DFT results

formula & space group & method & calculated band gap [eV] \\
\hline
CaMo$_{2}$O$_{4}$ & Fd$\bar{3}$m, No. 227 & r2SCAN+U+rVV10 & 3.0 \\
Mg3SeS2 & P-3m1 & DD-RSH-CAM with spin-orbit coupling & 3.3 \\
VCoB$_{3}$ & Cmcm, No. 63 & r2SCAN & 0.0 \\
YInN$_{2}$ & Pna2$_{1}$, No. 33 & r2SCAN & 1.9 \\